First-principles data

unterminated amorphous InGaZnO₄, recoil ejection of O from the surface, kick along the outward normal to the O atom, which has 1 O-Zn and 2 O-Ga bonds to the surface and lies 0.90 Å below the highest atom, 1.16 nm² cell at 0 K | r2SCAN molecular dynamics (remark: not checked against measurements; a learned potential made the glass) | estimated outward kinetic energy of the ejected O atom after a recoil of 8.014 eV: 0.23 eV | estimated outward kinetic energy of the ejected O atom after a recoil of 10.58 eV: 2.96 eV
initially bare TiN(100) with 11.2 O_N substitutions per nm², recoil ejection of O from the surface, kick along the outward normal to the O atom, which has 4 O-Ti bonds to the surface and is outermost, 0.71 nm² cell at 0 K | r2SCAN molecular dynamics (remark: not checked against measurements) | estimated outward kinetic energy of the ejected O atom after a recoil of 12.63 eV: 3.73 eV
initially clean Ru(101̄0) with 8.7 O atoms added per nm², recoil ejection of O from the surface, kick along the outward normal to the O atom, which has 3 O-Ru bonds to the surface and is outermost, 0.92 nm² cell at 0 K | r2SCAN molecular dynamics (remark: not checked against measurements) | estimated outward kinetic energy of the ejected O atom after a recoil of 6.022 eV: 0.15 eV | estimated outward kinetic energy of the ejected O atom after a recoil of 7.832 eV: 2.15 eV
chlorinated m-HfO₂(1̄11) with 2.3 singly coordinated and 6.9 bridging Cl per nm², recoil ejection of O from the surface, kick along the outward normal to the O atom, which has 3 O-Hf bonds to the surface and lies 2.20 Å below the highest atom, 1.31 nm² cell at 0 K | r2SCAN molecular dynamics (remark: not checked against measurements) | estimated outward kinetic energy of the ejected O atom after a recoil of 11.19 eV: 0.31 eV | estimated outward kinetic energy of the ejected O atom after a recoil of 13.22 eV: 2.78 eV